Calculated properties

optB88-vdW run on sillimanite (Al2SiO5), Ni_Al (6-fold site), 1 in 8 finished: M_tot per cell = 1 μB, max. atomic spin moment ms = 0.789 μB
r2SCAN+D3(BJ) run on hexagonal TiPdIn (P63/mmc, #194), (10-10) face, 8.0 Å film finished: WF = 4.80 eV
r2SCAN+rVV10 run on tetragonal RuNi4Ga5 (P4/mmm, #123), (110) face, 8.3 Å film finished: WF = 4.89 eV
HSE run on tetragonal Ba3Sn2O7 (I4/mmm, #139), vanadium atom occupying a Sn lattice site, 1 in 4 (remark: doubtful) finished: calculated largest energy gap near the Fermi level = 2.997 eV
GGA-PBEsol run on tetragonal Nb2IrRh (P4/mmm, #123), Ni_Rh, 25% Ni finished: DOS near EF (about ±0.4 eV) = 0.807 states/eV per atom
HSE run on L12 TiIr3, W_Ir, 4.17% W finished: DOS near EF (about ±0.4 eV) = 0.456 states/eV per atom
rVV10 run on GeP (R-3m), sheet, 1 layer finished: ΔEf = 0.08 eV atom⁻¹
MS0 run on TiV2Ir (Ama2) (remark: doubtful: it includes the strain energy of another functional's geometry) finished: ΔEf = -0.58 eV atom⁻¹
v2-sregTM run on orthorhombic Mg8Ag2In (Imm2, #44), (010) face, 21.3 Å film finished: DOS near EF (about ±0.2 eV) = 0.373 states/eV per atom
r²SCAN run on triclinic SrLaCuTe3 (P-1, #2), neutral La_Sr, 36-atom cell, from the pure elements finished: energy of formation = 0.34 eV
HSE run on orthorhombic CaFeO3 (Pnma, #62), (100) face, 7.9 Å film finished: magnetization M = 0.80 μB/atom
r²SCAN run on hexagonal CaCuIn (P-62m, #189), (10-10) face, 12.7 Å film finished: DOS near EF (about ±0.2 eV) = 0.555 states/eV per atom